{"compound": "conversion of adsorbed HCOOH and adsorbed fluorine into adsorbed HCOO and adsorbed HF on Mo(321)", "method": "optB88-vdW//rev-vdW-DF2", "remark": "the same calculation in rev-vdW-DF2 missed its lab check", "energy barrier measured from the isolated adsorbed reactants [eV]": 0.76}
{"compound": "the reaction cyclo[C(C(CH2)2)CH(O)CHC(CH2)CHCH]* + O* → cyclo[C(C(CH2)2)CH(O)CHC(CH)CHCH]* + OH* on Ru(0001)", "method": "r2SCAN+rVV10//rev-vdW-DF2", "remark": "the same calculation in rev-vdW-DF2 missed its lab check", "energy barrier measured from the isolated adsorbed reactants [eV]": 2.17}